Computed values

triclinic Mo2MnKO8 (P-1, triclinic) by r2SCAN+U -> electron mass (at 7° from [01−1]) 8.1 m_e, electron mass (at 17° from the normal to the bc plane) 18 m_e
monoclinic ThCeBa2P4 (P2/m, monoclinic) by r2SCAN+rVV10 -> electron mass (along b) 2.2 m_e, electron mass (at 2° from the normal to the ab plane) 2.7 m_e, electron mass (at 2° from a) 3.0 m_e
triclinic C10H14O3Se (P-1, triclinic) by r2SCAN+rVV10 -> electron mass (at 7° from [101]) 8.8 m_e, electron mass (at 16° from [10−1]) 16 m_e, electron mass (at 5° from the normal to the ac plane) 50 m_e
monoclinic B8O (Cm, monoclinic) by r²SCAN -> electron mass (along b) 0.54 m_e, electron mass (at 3° from c) 1.9 m_e, electron mass (at 3° from the normal to the bc plane) 2.8 m_e
trigonal Nb2UK3O9 (P-3m1, trigonal) by r2SCAN+U -> electron mass (in the ab plane) 1.0 m_e, electron mass (along c) 1.8 m_e
orthorhombic NbSc2BiO8 (Cmmm, orthorhombic) by r²SCAN -> electron mass (along c) 0.38 m_e, electron mass (along a) 0.39 m_e, electron mass (along b) 2.5 m_e
monoclinic V5TlS8 (Cm, monoclinic) by r²SCAN -> electron mass (at 18° from the normal to the ab plane) 3.6 m_e, electron mass (at 18° from a) 5.6 m_e, electron mass (along b) 13 m_e
triclinic TiTl2RbCl6 (P-1, triclinic) by r2SCAN+U+rVV10 -> electron mass (at 10° from [110]) 3.7 m_e, electron mass (at 10° from [1−10]) 5.6 m_e, electron mass (at 5° from the normal to the ab plane) 8.8 m_e
monoclinic CuNaPO4 (P21/c, monoclinic) by r²SCAN -> electron mass (at 7° from c) 5.2 m_e, electron mass (along b) 24 m_e, electron mass (at 7° from the normal to the bc plane) 44 m_e
triclinic AuAg2TlF8 (P-1, triclinic) by r²SCAN -> electron mass (at 28° from [1−10]) 0.54 m_e, electron mass (at 13° from [110]) 0.58 m_e, electron mass (at 7° from [1−11]) 0.87 m_e
triclinic Hg2KSeBr8 (P-1, triclinic) by r2SCAN+rVV10 -> electron mass (at 8° from [110]) 1.6 m_e, electron mass (at 13° from [1−10]) 5.0 m_e, electron mass (at 3° from the normal to the ab plane) 20 m_e
CuHgF4 (I4/mcm) by r²SCAN -> electron mass (in the ab plane) 0.47 m_e, electron mass (along c) 0.49 m_e
monoclinic rubidium dititanate (C2/m, monoclinic) by r²SCAN -> electron mass (along b) 1.8 m_e, electron mass (along a) 3.6 m_e
La3NiGeS7 (P1) by r²SCAN -> electron mass (at 2° from b) 5.9 m_e, electron mass (at 24° from [1−11]) 38 m_e
triclinic C32H36Cl2N4O4Ru (P-1, triclinic) by r2SCAN+rVV10 -> electron mass (along b) 2.3 m_e, electron mass (at 10° from the normal to the ab plane) 39 m_e
orthorhombic YGeSbO5 (Pbca, orthorhombic) by r²SCAN -> electron mass (along b) 0.59 m_e, electron mass (along c) 0.61 m_e, electron mass (along a) 0.69 m_e
triclinic C16H22N4NiO10S2 (P-1, triclinic) by r2SCAN+rVV10 -> electron mass (at 7° from c) 25 m_e
Li3SrMnN3 (R-3) by r²SCAN -> electron mass (in the ab plane) 3.2 m_e, electron mass (along c) 2.6 m_e
tetragonal PtKPS4 (I4/mcm, tetragonal) by r2SCAN+rVV10 -> electron mass (in the ab plane) 0.92 m_e, electron mass (along c) 0.44 m_e
RbBaAsS4 (P21/m) by r2SCAN+rVV10 -> electron mass (along b) 0.51 m_e, electron mass (at 5° from [10−1]) 1.2 m_e, electron mass (at 24° from the normal to the bc plane) 2.2 m_e
orthorhombic C6H5AgN2S (P212121, orthorhombic) by r2SCAN+rVV10 -> electron mass (along c) 6.1 m_e, electron mass (along a) 7.0 m_e
AgSH (Aem2) by r2SCAN+rVV10 -> electron mass (along c) 0.34 m_e, electron mass (along a) 0.57 m_e, electron mass (along b) 0.72 m_e
monoclinic UTl4Se4 (C2/m, monoclinic) by r2SCAN+rVV10 -> electron mass (at 5° from the normal to the bc plane) 1.6 m_e, electron mass (along b) 2.8 m_e, electron mass (at 5° from c) 3.7 m_e
rhombohedral SrRb6Br8 (R-3, rhombohedral) by r2SCAN+rVV10 -> electron mass (in the ab plane) 0.40 m_e, electron mass (along c) 0.38 m_e